* melt-quenched amorphous InGaZnO₄ (quench rate 270 K/ps), In atom (with a share of the trapped electrons; neighbours O at 2.10, 2.13, 2.31 and 2.34 Å; nearest metal Zn at 2.85 Å; 2.83 Å from the defect) at interstitial H (charge -1; as a hydroxyl; nearest metals Zn at 2.5 Å, Ga at 2.6 Å, Zn at 2.6 Å, Ga at 2.8 Å and In at 2.8 Å): DFT (r2SCAN) (remark: a learned potential made the glass; it may ionize in a larger cell; metals trap two of the electrons, and in HSE06 such forms are almost never as stable as charge +1) change in atomic-sphere s occupancy Δns (same atom, with the defect minus without) 0.16